crystal; case; theory; remark; solution energy for uptake of bixbyite Y2O3 and H2O and release of monoclinic ZrO2 [eV per Y]; vacuum-level step change ΔΔE_vac (doped minus undoped, dopant side minus opposite side) [eV]
unsupported 6-cation-layer (100) slab cleaved from ferroelectric o-ZrO2 (Pca21); polar along c, 1×2 lateral cell, bare faces, 1 Y for Zr with 1 H at interstitial sites per 51 Å², at the first subsurface cation layer; PBEsol on r2SCAN+rVV10 geometries; "not checked against measurements; the doped film is only metastable; includes a move of the H to the surface"; -0.787; -1.33